Simulation summary

When Co3NiAlGe3 (R3) is calculated with r2SCAN, the opaque-surface solar absorptance α_sol is 50 %, the T_vis of a 10 nm film is 24 %, the width of the hyperbolic frequency range is 0.00 eV and the mean imaginary part of the interband dielectric function from 800 to 2500 nm is 29. When SrRu2Ge2 (I4/mmm) is calculated with r2SCAN, the mean imaginary part of the interband dielectric function from 800 to 2500 nm is 27. When K2CaNiF6 (Fm-3m) is calculated with r2SCAN+U, the closest Ni–F contact distance is 2.00 Å, the closest Ca–F contact distance is 2.20 Å and the closest K–F contact distance is 2.97 Å. When TlSrIO6 (P-31c) is calculated with r2SCAN, the computed smallest direct band-gap energy Eg,dir is 2.24 eV and the computed band gap with SOC is 2.20 eV. When Ta2GaC (R-3m) is calculated with r2SCAN, the worst-axis ρ0λ is 12.4 ×10⁻¹⁶ Ω m². We ran r2SCAN on Fe4GaGe3 (R3) and found that its closest Fe–Ge contact distance is 2.35 Å and its closest Fe–Ga contact distance is 2.45 Å. We ran r2SCAN+rVV10 on Ca2SnBi4 (I4/mmm) and found that its imaginary dielectric function ε2 (interband only) at 0.5 eV is 81, its imaginary dielectric function ε2 (interband only) at 0.75 eV is 50, its imaginary dielectric function ε2 (interband only) at 1 eV is 33, its imaginary dielectric function ε2 (interband only) at 1.25 eV is 23, its imaginary dielectric function ε2 (interband only) at 1.5 eV is 17 and its imaginary dielectric function ε2 (interband only) at 2 eV is 10. We ran r2SCAN on Ag5IO6 (pentasilver orthoperiodate) (R-3c) and found that its closest I–O contact distance is 1.91 Å and its closest Ag–O contact distance is 2.20 Å.